Simulation summary

1. zinc-blende CdS, K incorporated on the Cd sublattice (K_{Cd}): HSE d_min(K–S), q = +2 2.90 Å, K dopant offset from the lattice site at q = +2 1.33 Å, d_min(K–S), q = +1 2.87 Å, K dopant offset from the lattice site at q = +1 1.56 Å